Computed values

At the optPBE-vdW level, Nb2Te3(010) surface [P21/m] (film thickness 7.2 Å) shows a workfunction of 5.02 eV.
At the r²SCAN level, Al2Pd4TiHf(11-20) surface [P-6m2] (film thickness 4.2 Å) shows a workfunction of 4.54 eV.
According to r²SCAN, Mn5VNb4(110) surface [P4/mmm] (film thickness 4.2 Å) (remark: doubtful) has a workfunction of 4.35 eV.
According to BLYP, a (110) slab of Rh8Ti (approximately 11 Å thick, {100} in cubic notation) has a workfunction of 4.59 eV.